DFT results

RuNiCo2 [P4/mmm, No. 123]; LAK (remark: doubtful); formation energy per atom: -0.02 eV atom⁻¹
Janus SnSSe [P3m1, No. 156]; PBE+D3(BJ); formation energy per atom: -0.45 eV atom⁻¹
ordered Sn0.375Ge0.375Si0.25 [P3m1, No. 156]; LDA; formation energy per atom: 0.10 eV atom⁻¹
LiPd4PBi2 [P4/mmm, No. 123]; PBEsol; formation energy per atom: -0.25 eV atom⁻¹
ordered Ge0.375Si0.625 [Pmm2, No. 25]; PET-OMat-S (machine-learned potential); formation energy per atom: 0.02 eV atom⁻¹
WSnTe4 [P3m1, No. 156]; rVV10; formation energy per atom: 0.16 eV atom⁻¹
VCu2Ge [P4/mmm, No. 123]; PBEsol; formation energy per atom: -0.11 eV atom⁻¹
Lu2Mn12P7 [Pm]; PBE; formation energy per atom: -0.72 eV atom⁻¹
CsRbPb2Cl6 [P4/mmm, No. 123]; PET-OMat-S (machine-learned potential); formation energy per atom: -1.67 eV atom⁻¹
ZrSiS4 [R-3m]; PBEsol; formation energy per atom: -0.64 eV atom⁻¹
LaGdCr2O6 [P4/mmm, No. 123]; PBE+U; formation energy per atom: -3.04 eV atom⁻¹
ThCoAl4 [Cmcm]; PET-OMat-S (machine-learned potential); formation energy per atom: -0.49 eV atom⁻¹
Pb2AlTaO6 [P4/mmm]; MACE-MPA-0+D3(BJ) (machine-learned potential); formation energy per atom: -2.41 eV atom⁻¹
CdZnAsCl [P3m1, No. 156]; PBE+D3(BJ); formation energy per atom: -0.40 eV atom⁻¹
PdMoS4 [Imma, No. 74]; PBE (remark: doubtful: it includes the strain energy of another functional's geometry); formation energy per atom: -0.28 eV atom⁻¹
Ga2Te5 [I4/m, No. 87]; PET-OMat-S+D3(BJ) (machine-learned potential); formation energy per atom: -0.22 eV atom⁻¹
NaCl-type AlAs; r2SCAN+D3(BJ) (remark: doubtful: it includes the strain energy of another functional's geometry); formation energy per atom: -0.28 eV atom⁻¹; vs expt.: AlAs (F-43m): formation enthalpy = -116.3 kJ/mol (298.15 K)
CaPd2As2 [I4/mmm]; SevenNet-0 (machine-learned potential); formation energy per atom: -0.75 eV atom⁻¹
Sr2MgReO6 [Fm-3m]; PBEsol (remark: doubtful); formation energy per atom: -2.70 eV atom⁻¹
Fe2Co3Pt [Cmmm, No. 65]; PBEsol; formation energy per atom: 0.00 eV atom⁻¹
CrRuPt2Cd2 [R3m, No. 160]; PBE (remark: doubtful); formation energy per atom: 0.30 eV atom⁻¹
Pb2SeCTe5 [P3m1, No. 156]; MACE-MPA-0 (machine-learned potential) (remark: doubtful: it includes the strain energy of another functional's geometry); formation energy per atom: 0.38 eV atom⁻¹
InAlO3 [R-3c, No. 167]; PW91; formation energy per atom: -2.27 eV atom⁻¹
ordered WS1.5Te0.5 [Imm2, No. 44]; rev-vdW-DF2 (remark: doubtful: it includes the strain energy of another functional's geometry); formation energy per atom: -0.69 eV atom⁻¹